Ru2NiAl3 [P4/mmm], -0.8% uniaxial strain along [001]
functional: r²SCAN
mean transverse strain: 0.244 %

alpha-rhombohedral B, -0.8% uniaxial strain along [11-20]
functional: HSE06
mean transverse strain: 0.108 %

Zr₄Ru₂NiGa [#166], +0.8% uniaxial strain along [0001]
functional: r²SCAN
mean transverse strain: -0.302 %

PdIn₂Br₄Cl₂ [#139], -1% uniaxial strain along [001]
functional: r²SCAN
mean transverse strain: 0.332 %

ZrIr6Al [P4/mmm], -1% uniaxial strain along [001]
functional: r²SCAN
mean transverse strain: 0.383 %

FeAu₂In [#47], +3% uniaxial strain along [100]
functional: GGA-PBEsol
mean transverse strain: -1.107 %

1T-NbS₂, +2.4% uniaxial strain along [1-100]
functional: r2SCAN+D3(BJ)
mean transverse strain: -0.489 %

VFe₄AlSi₂ [#160], -2.4% uniaxial strain along [0001]
functional: r²SCAN
mean transverse strain: 0.614 %

Ti₅Pb₃ [#193], +2.4% uniaxial strain along [0001]
functional: r²SCAN
mean transverse strain: -0.357 %

MgCdZn4Se6 [P3m1], -1.5% uniaxial strain along [1-100]
functional: HSE06
mean transverse strain: 0.471 %

LaPtPb₂Si [#107], +2.4% uniaxial strain along [110]
functional: r²SCAN
mean transverse strain: -0.809 %

Sn₂PtS₃Se₃ [#156], +1% uniaxial strain along [1-100]
functional: HSE06+D3
mean transverse strain: -0.334 %

ScTa₆Nb₂ [#164], +2% uniaxial strain along [11-20]
functional: r²SCAN
mean transverse strain: -0.733 %

Fe₅Pt₄Ni [#123], -0.75% uniaxial strain along [001]
functional: GGA-PBEsol
mean transverse strain: 0.236 %

TaW₄MoAs₆ [#156], -0.8% uniaxial strain along [0001]
functional: r²SCAN
mean transverse strain: 0.491 %

EuFCl [P4/nmm], +1% uniaxial strain along [001]
functional: GGA-PBEsol
mean transverse strain: -0.344 %

Föppl-structure LiO, -0.75% uniaxial strain along [1-100]
functional: HSE06
mean transverse strain: 0.152 %

C₄H₅NO₄Se [#2], +2.4% uniaxial strain along [010]
functional: rVV10
remark: doubtful: a label or description may not fit the structure that was computed
mean transverse strain: -1.037 %

Ga₂TeSe₄ [#87], +2% uniaxial strain along [001]
functional: HSE06
mean transverse strain: -0.306 %

ZrIr₂Au [#123], +1% uniaxial strain along [001]
functional: r²SCAN
mean transverse strain: -0.339 %

Hg₃ZnS₂Se₂ [#156], +0.5% uniaxial strain along [1-100]
functional: r²SCAN
mean transverse strain: -0.188 %

Mg7MnO8 [P4/mmm], +1% uniaxial strain along [110]
functional: r²SCAN
mean transverse strain: -0.194 %

anti-rutile Ti₂N, -3% uniaxial strain along [001]
functional: r²SCAN
mean transverse strain: 0.624 %

W₂Mo₂SeTe₇ [#156], +2% uniaxial strain along [1-100]
functional: r2SCAN+rVV10
mean transverse strain: -0.388 %

ZrTiO₄ [#113], -1% uniaxial strain along [001]
functional: GGA-PBEsol
mean transverse strain: 0.344 %

Cs2InH5 [P4/mmm], +2% uniaxial strain along [110]
functional: HSE06
mean transverse strain: -0.578 %

Nb₃B₂ [#127], +2% uniaxial strain along [110]
functional: r²SCAN
mean transverse strain: -0.449 %

1T-ZrTe₂ [#164], +0.8% uniaxial strain along [1-100]
functional: r2SCAN+D3(BJ)
mean transverse strain: -0.183 %

SrTa4O11 [P6322], -1% uniaxial strain along [1-100]
functional: r²SCAN
mean transverse strain: 0.486 %

La8As4Sb3P [I4/mmm], +4.5% uniaxial strain along [001]
functional: r²SCAN
mean transverse strain: -0.555 %

HfO₂ [#137], -0.8% uniaxial strain along [110]
functional: HSE06
mean transverse strain: 0.160 %

RuFe2ZnC [P4/mmm], +1.2% uniaxial strain along [001]
functional: GGA-PBEsol
mean transverse strain: -0.239 %